Within r2SCAN, neutral Vac$_{\mathrm{Fe}}$ in Fe$_{2}$Co$_{5}$Si [Pbam, No. 55] (relative to the pure elements, supercell of 32 atoms) is found to have a defect formation enthalpy ΔH$_{f}$ of 2.3 eV.
Within PET-OMat-S (machine-learned potential), a neutral missing N atom (V_N) (site 2 of 2) in hexagonal Au1 N3 Zr4 [P63/mmc] (48-atom cell, from the pure elements) is found to have a defect formation enthalpy ΔH$_{f}$ of 3.7 eV.
Within r²SCAN+D3(BJ), a neutral Hf vacancy (site 1 of 3) in Hf3TiNbN5 [R3m] (40-atom cell, from the pure elements) (remark: doubtful) is found to have a defect formation enthalpy ΔH$_{f}$ of 2.0 eV.
Neutral Ca$_{\mathrm{Sn}}$ (8-fold site) in CaMg$_{4}$Sn$_{3}$ [P4/mmm, No. 123] (relative to the pure elements, supercell of 32 atoms) was studied in BEEF-vdW (remark: doubtful: it includes the strain energy of another functional's geometry), where its defect formation enthalpy ΔH$_{f}$ equals 3.3 eV.
Within PET-OMat-S (machine-learned potential), neutral Fe$_{\mathrm{Co}}$ in FeCoSi [P$\bar{6}$2m, No. 189] (relative to the pure elements, supercell of 27 atoms) is found to have a defect formation enthalpy ΔH$_{f}$ of 0.2 eV.
Neutral Cu$_{\mathrm{i}}$ in Zn$_{4}$SSe$_{3}$ [P3m1, No. 156] (relative to the pure elements, supercell of 32 atoms) was studied in r²SCAN+D3(BJ)-ATM, where its defect formation enthalpy ΔH$_{f}$ equals 2.9 eV.
A neutral Sc vacancy (next to 6 N) in Sc3SnCN [P-3m1] (36-atom cell, from the pure elements) was studied in PBEsol (remark: doubtful), where its defect formation enthalpy ΔH$_{f}$ equals 4.7 eV.
Within r²SCAN+rVV10, neutral Al$_{\mathrm{Ir}}$ in Hf$_{2}$IrAl$_{3}$ [P6$_{3}$/mmc, No. 194] (relative to the pure elements, supercell of 36 atoms) (remark: doubtful: it includes the strain energy of another functional's geometry) is found to have a defect formation enthalpy ΔH$_{f}$ of 1.7 eV.
Within MACE-MPA-0+D3(BJ) (machine-learned potential), neutral Vac$_{\mathrm{O}}$ (site 4 of 4) in BaSr$_{2}$Ti$_{3}$O$_{9}$ [P4/mmm, No. 123] (relative to the pure elements, supercell of 30 atoms) (remark: doubtful: the cell's symmetry or starting geometry may have kept it from a lower structure) is found to have a defect formation enthalpy ΔH$_{f}$ of 5.3 eV.
Neutral Ni$_{\mathrm{Ge}}$ in SrNiSn$_{2}$Ge [I4mm, No. 107] (relative to the pure elements, supercell of 25 atoms) was studied in PET-OMat-S (machine-learned potential), where its defect formation enthalpy ΔH$_{f}$ equals 0.8 eV.
Neutral Vac$_{\mathrm{Te}}$ (site 4 of 5) in Mg$_{2}$Cd$_{4}$SeTe$_{5}$ [Pmm2, No. 25] (relative to the pure elements, supercell of 24 atoms) was studied in LDA (remark: doubtful: it includes the strain energy of another functional's geometry), where its defect formation enthalpy ΔH$_{f}$ equals 3.3 eV.
Within r2SCAN, neutral Ga$_{\mathrm{i}}$ in Zn$_{2}$Cr$_{3}$GaSe$_{8}$ [R$\bar{3}$m, No. 166] (relative to the pure elements, supercell of 28 atoms) (remark: not the ground state) is found to have a defect formation enthalpy ΔH$_{f}$ of 2.1 eV.
A neutral Mg-on-Pd antisite (8-fold site) in Mg2Pd4In3 [P-3m1] (36-atom cell, from the pure elements) was studied in PBEsol (remark: doubtful), where its defect formation enthalpy ΔH$_{f}$ equals 1.0 eV.
Within r2SCAN, a neutral Se vacancy (3-fold site) in Cs2Li2ThSe4 [C2/m] (27-atom cell, from the pure elements) is found to have a defect formation enthalpy ΔH$_{f}$ of 5.1 eV.
Within GAM, a neutral Sn-on-Fe antisite (next to 8 Fe and 3 Sn) in Fe5Sn [P-3m1] (36-atom cell, Sn-rich) (remark: doubtful: it includes the strain energy of another functional's geometry) is found to have a defect formation enthalpy ΔH$_{f}$ of 2.2 eV.
A neutral Te vacancy (site 4 of 6) in SnGe2Te3 [Cm] (36-atom cell, from the pure elements) was studied in PBEsol, where its defect formation enthalpy ΔH$_{f}$ equals 2.3 eV.